- HgPbTe3Zn (space group I4mm), pressure: 1 GPa: HSE density of states within about 0.2 eV of the Fermi level 0.375 states/eV per atom
- hexagonal WC (space group P-6m2), +1.5% biaxial strain in the (11-20) plane, other dimensions held: r²SCAN density of states within about 0.2 eV of the Fermi level 0.127 states/eV per atom, energy relative to the unstrained cell 14.60 meV/atom, mean in-plane stress, positive in tension 14.56 GPa
- ordered MgHf0.5Zr0.5N2 (space group P2/m): HSE calculated band gap 2.1 eV
- AgO6Sr2W (space group C2/m), uniaxially strained by +2.4% along [001]: r²SCAN lattice constant a 10.27 Å, lattice constant b 5.542 Å, lattice constant c 5.784 Å, density 6.738 g/cm³, mean distance to the nearest neighbour 2.059 Å, shortest distance from Sr to its first shell of neighbours 2.472 Å
- MgNa2S4Ti (space group I-42m): GGA-PBEsol formation energy -1.2 eV per atom
- Hg2Sb2Zn (space group P3m1), (0001) plane strained biaxially by +1%: r²SCAN density of states within about 0.2 eV of the Fermi level 0.391 states/eV per atom, energy relative to the unstrained cell 1.241 meV/atom, mean in-plane stress, positive in tension 0.802 GPa
- BaAg2AlSe4 (space group I-42m), on the lattice of BaAg2InSe4: r²SCAN density of states within about 0.2 eV of the Fermi level 0.395 states/eV per atom
- Tl2SeCl4Br2 (space group I4/mmm), +3% biaxial strain in the (001) plane: TM hole mass (harmonic mean over directions) 1.761 m_e
- AgAsCu2Se4 (space group I-42m), in the AgCu2SbSe4 lattice: GGA-PBEsol bulk modulus 51 GPa
- In2Sn7 (space group P-31m), +1% (0001) biaxial strain, out-of-plane dimension fixed: r²SCAN mean distance to the nearest neighbour 3.359 Å, shortest distance from In to its first shell of neighbours 3.377 Å, longest distance from In to its first shell of neighbours 3.463 Å
- Li4O5U (space group I4/m), (001) plane strained biaxially by +0.75%: N12 calculated band gap 2.0 eV
- Co2Ni2GeSi (space group P4mm): HSE (remark: doubtful) volume 12 Å³ per atom